Compound  Space group  System  Theory  Remark  Height of the highest saddle point above the substitutional configuration of the diffusing atom [eV]
W  Pm-3n  Cr migration by the interstitial mechanism  RPBE on r2SCAN geometries  the same calculation in r2SCAN missed its lab check  6.00